First-principles data

## polar orthorhombic (Pca21) ZrO$_{2}$ with Lu on 6.25% of the cation sites and compensating vacancies on 1.56% of the O sites, (001) film, -2% biaxial strain, Zr$_{30}$Lu$_{2}$O$_{63}$ SQS cell, single domain, axis 1 = long axis, axis 3 ∥ P (fluorite reference)
LDA results
remark: not checked against measurements; functionals disagree widely
d$_{33}$,f along the film normal: -2.42 pm/V